Simulation summary

* Bi3SbSe3Te3 (Cm): r²SCAN+D3(BJ) a 20.33 Å, b 4.244 Å, length of lattice vector c 7.356 Å, ρ_calc 7.209 g/cm^3, average nearest-neighbor distance 2.912 Å, lattice angle β of the conventional cell 96.68 °
* ordered In0.5Al1.5O3 (R3), neutral point defect Al_In, 40-site supercell, all Δμ = 0 relative to the elemental phases: GGA-PBEsol formation energy -3.55 eV